Computed values

Crystal & System & Method & Remark & Result \\
\hline
H_i near the a-Al$_2$O$_3$/a-In$_3$GaZn$_2$O$_8$ interface & 0.2 Å into the amorphous Al2O3 from interface 2, bonded to 1 O at charge +1, bonded to 1 Ga at charge -1 & TASK & one site in one model; one charge is only metastable; its depth differs with its charge; the same calculation in HSE06 missed its lab check & E$_t$ − E$_v$ (+1/-1), a-In$_3$GaZn$_2$O$_8$ 2.67 eV \\
Al_In near the a-HfO$_2$/a-In$_3$GaZn$_2$O$_8$ interface & 3.3 Å into the amorphous In3GaZn2O8 from interface 1 & DFT (r2SCAN) & one site in one model; one charge is only metastable; the glass itself may hold the carrier; includes a wider rearrangement of the stack; the same calculation in HSE06 missed its lab check & E$_t$ − E$_v$ (+2/0), a-In$_3$GaZn$_2$O$_8$ -0.20 eV \\